HSE06 on r2SCAN geometries gives an O atom (of a hydroxyl; neighbours In at 2.12 Å (which has 5 O), In at 2.31 Å (6 O); H at 0.979 Å; 0.98 Å from the defect) at interstitial H (charge +1; as a hydroxyl; nearest metals In at 2.5 Å, Ga at 2.6 Å, In at 2.7 Å, In at 2.7 Å and In at 2.8 Å) in amorphous In-Ga-Zn oxide (In:Ga:Zn = 3:1:1) (remark: such values missed their lab check; a learned potential made the glass) a quadrupole coupling C_Q of ¹⁷O of -5.37 MHz and a field-gradient asymmetry η of 0.47.